Simulation summary

Within r2SCAN, an O vacancy near the interface of amorphous Al2O3 on amorphous InGaZn4O7 (3.7 Å into the amorphous InGaZn4O7 from interface 1, at a site bonded to 1 In + 3 Zn, Fermi level at the VBM of amorphous InGaZn4O7, against O2 molecules) (remark: one site in one model; not converged with the cell's size; a lower structure may be missing; not checked against measurements) is found to have a defect formation energy in charge state +2 of 1.13 eV.

Within HSE06 (relaxed in HSE06), molecular N₂ trapped interstitially in an amorphous In/Ga/Zn oxide, In:Ga:Zn = 5:1:3 (at a site beside a void where it rests at charge 0 as an N2 molecule, with N bonded to no metal, and N bonded to no metal, Fermi level at the conduction band minimum, against N2 gas) (remark: a learned potential made the glass; not checked against measurements; without dispersion; one site in one model) is found to have a formation energy in charge state 0 of 0.88 eV.

Within rev-vdW-DF2, Al(C2H5)2Cp adsorbed on Al/Ni-terminated NiAl(110) (remark: this method missed its lab check; some starts fell apart, so it may be short-lived) is found to have a formation energy (against Al(C2H5)2Cp(g)) of -1.36 eV and a formation energy referenced to solid Al and gas-phase CH₄ and H₂ of 7.27 eV.

Within r²SCAN+rVV10//rev-vdW-DF2, RhCl(PF₃) on Rh(111) with 6.0 preadsorbed N atoms per nm² (1.01 nm² cell) (remark: the same calculation in rev-vdW-DF2 missed its lab check on clean surfaces; the layer has a lower arrangement that the search missed; the slab's lower magnetic state isn't used) is found to have a formation energy w.r.t. Rh(s) + HCl(g) + HF(g) + PH₃(g) + H₂(g) of -3.29 eV and a shift in adsorption energy vs. the clean surface (positive if weaker) of 0.56 eV.

CH₃C(C)CHC(C)CH₃ adsorbed on Ru(0001) with a precoverage of 2.0 CN nm⁻² (1.02 nm² cell) was studied in r²SCAN+rVV10//rev-vdW-DF2 (remark: the same calculation in rev-vdW-DF2 missed its lab check on clean surfaces), where its E_form using CH₄ gas and H₂ gas as references equals 5.28 eV and its shift in adsorption energy vs. the clean surface (positive if weaker) equals 0.05 eV.

CHCHC adsorbed on Mo(321) was studied in rev-vdW-DF2 (remark: this method missed its lab check), where its E_form using CH₄ gas and H₂ gas as references equals 1.87 eV.

Within DD-PBE0, a-InGaZnO₄ with interstitial F (at a site where it rests at charge -1 as a fluoride ion, with F bonded to Ga at 2.06 Å, Ga at 2.23 Å, In at 2.24 Å, In at 2.61 Å, Fermi level at the conduction band minimum, against ½F2) (remark: a learned potential made the glass; not checked against measurements; one site in one model) is found to have a formation energy in charge state -1 of -3.19 eV.

SiHCl adsorbed on the (10-12) facet of NbSi₂ with Si as the terminating layer was studied in optB88-vdW//rev-vdW-DF2 (remark: the same calculation in rev-vdW-DF2 missed its lab check), where its formation energy E_f with respect to gaseous SiH₄, HCl and H₂ equals -1.56 eV.